When NNbTi$_{2}$Zn (space group P4/mmm, no. 123) is calculated with r2SCAN meta-GGA, the avg. Bader charge (Ti) is 1.19 e, the avg. Bader charge (Nb) is 0.72 e, the avg. Bader charge (Zn) is -1.11 e and the avg. Bader charge (N) is -1.99 e. When Fe$_{2}$Se$_{4}$V (space group Cm, no. 8) is calculated with r2SCAN meta-GGA, the avg. Bader charge (Fe) is 1.04 e, the avg. Bader charge (V) is 1.34 e and the avg. Bader charge (Se) is -0.85 e. We ran r2SCAN meta-GGA on Mo$_{3}$S$_{2}$Se$_{2}$ (space group P1, no. 1) and found that its avg. Bader charge (Mo) is 0.99 e, its avg. Bader charge (Se) is -0.62 e and its avg. Bader charge (S) is -0.86 e. When CoNi3Ge4 (space group Pm) is calculated with r2SCAN meta-GGA, the avg. Bader charge (Co) is -0.14 e, the avg. Bader charge (Ni) is -0.16 e and the avg. Bader charge (Ge) is 0.16 e. We ran r2SCAN meta-GGA on L10 CoNi (space group P4/mmm, no. 123) and found that its avg. Bader charge (Co) is 0.14 e and its avg. Bader charge (Ni) is -0.14 e. When Bi$_{2}$LaNi (space group P4/nmm, no. 129) is calculated with r2SCAN+rVV10, the avg. Bader charge (La) is 1.46 e, the avg. Bader charge (Ni) is -0.36 e and the avg. Bader charge (Bi) is -0.55 e. We ran r2SCAN meta-GGA on Ca$_{3}$Ge$_{4}$La$_{2}$ (space group P2$_{1}$/c, no. 14) and found that its avg. Bader charge (Ca) is 1.33 e, its avg. Bader charge (La) is 1.43 e and its avg. Bader charge (Ge) is -1.71 e. When CaIn$_{4}$Pd$_{2}$Y (space group Amm2, no. 38) is calculated with r2SCAN meta-GGA, the avg. Bader charge (Ca) is 1.38 e, the avg. Bader charge (Y) is 1.67 e, the avg. Bader charge (Pd) is -1.20 e and the avg. Bader charge (In) is -0.16 e. We ran r2SCAN+rVV10 on Cl$_{5}$Cs$_{4}$Rb (space group Immm, no. 71) and found that its avg. Bader charge (Cs) is 0.85 e, its avg. Bader charge (Rb) is 0.86 e and its avg. Bader charge (Cl) is -0.85 e. We ran r2SCAN meta-GGA on La$_{2}$Pd$_{3}$Si$_{2}$ (space group C2/m, no. 12) and found that its avg. Bader charge (La) is 1.41 e, its avg. Bader charge (Pd) is -0.80 e and its avg. Bader charge (Si) is -0.22 e. When Ba6IrS2Br3 (space group C2/m) is calculated with r2SCAN+rVV10, the avg. Bader charge (Ba) is 1.29 e, the avg. Bader charge (Ir) is -2.20 e, the avg. Bader charge (S) is -1.49 e and the avg. Bader charge (Br) is -0.87 e. When HfSn$_{4}$V$_{6}$ (space group R$\bar{3}$m, no. 166) is calculated with r2SCAN meta-GGA, the avg. Bader charge (Hf) is 1.40 e, the avg. Bader charge (V) is 0.53 e and the avg. Bader charge (Sn) is -1.14 e. We ran r2SCAN+rVV10 on CeKNaSe$_{3}$ (space group P2$_{1}$/m, no. 11) and found that its avg. Bader charge (K) is 0.79 e, its avg. Bader charge (Na) is 0.86 e, its avg. Bader charge (Ce) is 1.85 e and its avg. Bader charge (Se) is -1.17 e. We ran r2SCAN+rVV10 on GaMo4Te8 (space group F-43m) and found that its avg. Bader charge (Ga) is 0.61 e, its avg. Bader charge (Mo) is 0.69 e and its avg. Bader charge (Te) is -0.42 e. We ran r2SCAN+U on NiNpMoO6 (space group P-31c) and found that its avg. Bader charge (Ni) is 1.32 e, its avg. Bader charge (Np) is 2.80 e, its avg. Bader charge (Mo) is 2.48 e and its avg. Bader charge (O) is -1.10 e. We ran r2SCAN meta-GGA on Y3Rh2Ge2 (space group Pbcm) and found that its avg. Bader charge (Y) is 1.61 e, its avg. Bader charge (Rh) is -1.36 e and its avg. Bader charge (Ge) is -1.06 e. When PtSi$_{3}$Y$_{2}$ (space group Imm2, no. 44) is calculated with r2SCAN meta-GGA, the avg. Bader charge (Y) is 1.74 e, the avg. Bader charge (Pt) is -2.17 e and the avg. Bader charge (Si) is -0.44 e. We ran r2SCAN meta-GGA on Ge$_{2}$Pd$_{6}$Sb (space group P$\bar{6}$2m, no. 189) and found that its avg. Bader charge (Pd) is -0.23 e, its avg. Bader charge (Ge) is 0.41 e and its avg. Bader charge (Sb) is 0.55 e. When FeMg$_{14}$NiO$_{16}$ (space group P4/mmm, no. 123) is calculated with r2SCAN+U, the avg. Bader charge (Mg) is 1.74 e, the avg. Bader charge (Ni) is 1.24 e, the avg. Bader charge (Fe) is 1.39 e and the avg. Bader charge (O) is -1.69 e. When C$_{10}$H$_{8}$N$_{6}$Se$_{2}$Zn (space group C2/c, no. 15) is calculated with r2SCAN+rVV10, the avg. Bader charge (Zn) is 1.32 e, the avg. Bader charge (C) is 0.37 e, the avg. Bader charge (N) is -0.99 e, the avg. Bader charge (H) is 0.12 e and the avg. Bader charge (Se) is 0.01 e. We ran r2SCAN+rVV10 on La$_{3}$SnTe$_{2}$ (space group Immm, no. 71) and found that its avg. Bader charge (La) is 1.53 e, its avg. Bader charge (Sn) is -1.80 e and its avg. Bader charge (Te) is -1.39 e. We ran r2SCAN+rVV10 on talc (H$_{2}$Mg$_{3}$O$_{12}$Si$_{4}$) (space group P$\bar{1}$, no. 2) and found that its avg. Bader charge (Mg) is 1.76 e, its avg. Bader charge (H) is 0.58 e, its avg. Bader charge (Si) is 3.35 e and its avg. Bader charge (O) is -1.65 e. When Au$_{4}$InSr (space group F$\bar{4}$3m, no. 216) is calculated with r2SCAN meta-GGA, the avg. Bader charge (Sr) is 1.42 e, the avg. Bader charge (Au) is -0.44 e and the avg. Bader charge (In) is 0.34 e. We ran r2SCAN meta-GGA on AsFeNb (space group Pnma, no. 62) and found that its avg. Bader charge (Nb) is 1.04 e, its avg. Bader charge (Fe) is 0.21 e and its avg. Bader charge (As) is -1.24 e. We ran r2SCAN meta-GGA on N$_{7}$Pa$_{3}$U (space group Cmcm, no. 63) and found that its avg. Bader charge (Pa) is 2.63 e, its avg. Bader charge (U) is 2.54 e and its avg. Bader charge (N) is -1.49 e. When Y5Tl4In (space group P4/mmm) is calculated with r2SCAN meta-GGA, the avg. Bader charge (Y) is 1.46 e, the avg. Bader charge (Tl) is -1.46 e and the avg. Bader charge (In) is -1.43 e. When Mn$_{5}$Si (space group C2/m, no. 12) is calculated with r2SCAN meta-GGA, the avg. Bader charge (Mn) is 0.13 e and the avg. Bader charge (Si) is -0.67 e. When C$_{15}$H$_{15}$NSe$_{2}$ (space group P$\bar{1}$, no. 2) is calculated with r2SCAN+rVV10, the avg. Bader charge (C) is 0.00 e, the avg. Bader charge (H) is 0.07 e, the avg. Bader charge (N) is -1.32 e and the avg. Bader charge (Se) is 0.14 e. We ran r2SCAN meta-GGA on AuH$_{4}$Pd$_{5}$ (space group C2/m, no. 12) and found that its avg. Bader charge (Pd) is 0.13 e, its avg. Bader charge (Au) is -0.15 e and its avg. Bader charge (H) is -0.13 e. We ran r2SCAN meta-GGA on Au$_{2}$CaGa$_{2}$ (space group I4/mmm, no. 139) and found that its avg. Bader charge (Ca) is 1.47 e, its avg. Bader charge (Au) is -0.92 e and its avg. Bader charge (Ga) is 0.19 e. We ran r2SCAN meta-GGA on HfN$_{5}$Sc$_{4}$ (space group Immm, no. 71) and found that its avg. Bader charge (Sc) is 1.83 e, its avg. Bader charge (Hf) is 2.26 e and its avg. Bader charge (N) is -1.92 e. When Cs (space group P63/mmc) is calculated with r2SCAN meta-GGA, the avg. Bader charge (Cs) is 0.02 e.